Calculations on bis(dimethylamino)dimethylsilane adsorbed on clean Mo(110) surface (supercell area of 1.12 nm²) with rev-vdW-DF2//r²SCAN+rVV10 (remark: this method missed its lab check on desorption; crowded by its periodic images) yield an energy of molecular adsorption, with negative values meaning bound of -1.55 eV. Calculations on butyltrihydroxysilane adsorbed on clean Ru(0001) surface (supercell area of 1.01 nm²) with RPBE//r²SCAN+rVV10 (remark: not checked against measurements) yield an energy of molecular adsorption, with negative values meaning bound of 0.24 eV. Calculations on butylphosphonic acid adsorbed on model native oxide of Mo: a-MoO3, 4.1 OH nm⁻² (supercell area of 1.46 nm²) with optB88-vdW//r²SCAN+rVV10 (remark: not checked against measurements; one patch of a glass that a learned potential made) yield an energy of molecular adsorption, with negative values meaning bound of -1.88 eV. With rev-vdW-DF2//r²SCAN+rVV10, we obtain for bis(tert-butylimido)bis(dimethylamido)molybdenum adsorbed on a full inhibitor layer of pyridine (bound by pyridine → C5H4N* + ½ H2; 4.5 per nm²) on clean TiN(100) surface (supercell area of 1.78 nm²) (remark: not checked against measurements) an energy of molecular adsorption, with negative values meaning bound of -0.60 eV. With ωB97M-V//r²SCAN+rVV10, we obtain for tetrakis(dimethylamido)hafnium adsorbed on a full inhibitor layer of dichlorodimethylsilane (bound by SiMe2Cl2 + H* → SiC2H6Cl* + HCl; 2.8 per nm²), less one molecule per cell, on amorphous SiO2 film surface with an areal OH density of 4.1/nm² (supercell area of 1.45 nm²) (remark: not checked against measurements; one patch of a glass that a learned potential made; the slab has a lower form) an energy of molecular adsorption, with negative values meaning bound of -0.91 eV. Calculations on MoO2Cl2 adsorbed on a full inhibitor layer of 3-hexyne (bound by hexyne + H* → C6H11*; 2.7 per nm²) on amorphous TiO2 film surface with an areal OH density of 4.1/nm² (supercell area of 1.46 nm²) with HSE06-D3(BJ)//r²SCAN+rVV10 (remark: not checked against measurements; one patch of a glass that a learned potential made) yield an energy of molecular adsorption, with negative values meaning bound of -0.80 eV. Calculations on bis(tert-butylimido)bis(dimethylamido)molybdenum adsorbed on a full inhibitor layer of acetylacetone (enol) (bound by Hacac + NH2* → C5H7O2* + NH3; 3.4 per nm²) on non-crystalline Si3N4 with 4.3 surface NH2 and 4.3 surface NH per square nanometer (supercell area of 1.16 nm²) with ωB97M-V//r²SCAN+rVV10 (remark: not checked against measurements; crowded by its periodic images; one patch of a glass that a learned potential made; the slab has a lower form) yield an energy of molecular adsorption, with negative values meaning bound of -0.98 eV. Calculations on MoCl5 adsorbed on a full inhibitor layer of acetic acid (bound by AcOH → C2H3O2* + ½ H2; 7.4 per nm²) on clean W(110) surface (supercell area of 1.48 nm²) with optB88-vdW//r²SCAN+rVV10 (remark: not checked against measurements; the adsorbed precursor is ionized, so this holds only at about one per cell) yield an energy of molecular adsorption, with negative values meaning bound of -1.68 eV. With r²SCAN+rVV10, we obtain for ethanethiol adsorbed on clean Cu(111) surface (supercell area of 0.88 nm²) an energy of molecular adsorption, with negative values meaning bound of -0.93 eV. With HSE06-D3(BJ)//r²SCAN+rVV10, we obtain for trichloro(cyclopentadienyl)hafnium adsorbed on amorphous Al2O3 with 7.2 OH per nm² (1.11 nm² cell) (remark: not checked against measurements; includes a surface proton's move; one patch of a glass that a learned potential made; the slab has a lower form) an energy of molecular adsorption, with negative values meaning bound of -2.05 eV. Calculations on tetrakis(ethylmethylamido)hafnium adsorbed on amorphous Ta2O5 film surface with an areal OH density of 4.7/nm² (supercell area of 1.27 nm²) with ωB97M-V//r²SCAN+rVV10 (remark: not checked against measurements; crowded by its periodic images; one patch of a glass that a learned potential made; the slab has a lower form) yield an energy of molecular adsorption, with negative values meaning bound of -2.23 eV. Calculations on tris(acetylacetonato)ruthenium adsorbed on amorphous WO3 with 4.1 OH per nm² (a model of tungsten's native oxide) (1.46 nm² cell) with HSE06-D3(BJ)//r²SCAN+rVV10 (remark: not checked against measurements; one patch of a glass that a learned potential made) yield an energy of molecular adsorption, with negative values meaning bound of -1.46 eV.